- AlN (0001) face with adsorbed fluorine (F/top-layer Al atomic ratio = 0.75), N atom (bonded to H and 2 C, and to Al of the surface; donating 2 H bonds to F) of intact adsorbed HNMe2, θ = 1.00 nm⁻²: r²SCAN+rVV10 (remark: the slab has an unscreened polarization field; a bond of the surface opens) length of the N–H bond 1.03 Å, shortest N–C bond length 1.49 Å, d_max(N–C) 1.50 Å, r(N_ads–Al_surf) 2.00 Å, shortest donated H-bond distance d(H···F) 2.01 Å, vertical distance above the highest heavy atom of the adsorbate-free surface 0.3 Å